SiO2-on-Si3N4 structure (model no. 2), N atom (bonded to 1 N at 1.55 Å and 2 Si at 1.69 to 1.78 Å; 0.0 Å from the defect's centre; 5.3 Å into the amorphous Si3N4 from the interface) at an N dangling bond (backed by two Si) (charge +1; 5.3 Å into the amorphous Si3N4 from the interface) in a stack; DFT-HSE06 (remark: one small model of the interface); net charge on N from ground-state IAO population analysis: -0.76 e
Si3N4/Al0.25Ga0.75N (polar faces), N atom (bonded to 1 H at 1.02 Å and 2 Si at 1.69 to 1.80 Å; 5.2 Å into the amorphous Si3N4 from the interface at the metal face (0001) of Al0.25Ga0.75N) in a stack; DFT-HSE06 (remark: one small model of the interface); net charge on N from ground-state IAO population analysis: -1.01 e
Si3N4 on the polar faces of GaN, N atom (bonded to 3 Si at 1.72 to 1.80 Å; 3.0 Å from the defect's centre; 4.2 Å into the amorphous Si3N4 from the interface at the Ga face (0001) of GaN) at an N vacancy (charge -1; 5.1 Å into the amorphous Si3N4 from the interface at the Ga face (0001) of GaN) in a stack; DFT-HSE06 (remark: one small model of the interface; includes a wider rearrangement of the stack); net charge on N from ground-state IAO population analysis: -1.09 e